We ran r2SCAN on Ca₂CuFeO₃Se (100) (P4/nmm, #129) (7.6 Å thick film) and found that its density of states within about 0.2 eV of the Fermi level is 0.124 states/eV per atom, its spin polarisation near the Fermi level is -44.15 % and its largest spin moment on one atom is 3.870 μB.